Computed values

InGaZnO4 in a low-density amorphous state at 5.24 g/cm³, In atom (neighbours O at 2.08, 2.09, 2.21, 2.23, 2.29 and 2.56 Å; nearest metal Zn at 2.84 Å; 5.76 Å from the defect) at an O vacancy (charge +1; the missing O was bonded to 1 In, 1 Ga and 1 Zn; nearest metals In at 2.3 Å, Zn at 2.6 Å, Zn at 2.8 Å, Ga at 2.9 Å and In at 3.1 Å) by DFT-r2SCAN (remark: not checked against measurements; a learned potential made the glass; it may ionize in a larger cell; this method's Ga and In couplings were 30 to 70% too small in two measured radicals; the isotropic part lacks core polarization; this form is never the stable one in HSE06) => ¹¹⁵In Fermi contact hyperfine coupling 85.6 MHz, principal ¹¹⁵In hyperfine coupling constant of least magnitude 85.2 MHz, ¹¹⁵In hyperfine coupling tensor principal component (intermediate in magnitude) 85.2 MHz, ¹¹⁵In hyperfine coupling tensor principal component (largest in magnitude) 86.4 MHz